Calculated properties

With r2SCAN molecular dynamics, we obtain for the recoil ejection of S from the surface of S/Mo(100) at a coverage of 5.1 atoms/nm² (7.471 eV S recoil perpendicular to and away from the surface, outermost site, 5 S–Mo surface bonds, cell area 0.79 nm², 0 K, one run) a peak magnitude of the restoring force acting on the S recoil of 3.31 eV/Å, an outward normal displacement of S at peak force of 1.34 Å, an emission angle with respect to the normal at the moment the sulfur escapes the surface of 0 deg, a kinetic energy of S parallel to the surface at the moment of escape of 0.00 eV, a lattice kinetic energy as the departing S atom clears the slab of 0.17 eV and a largest displacement of any substrate atom when the sulfur atom breaks free of the surface of 0.24 Å.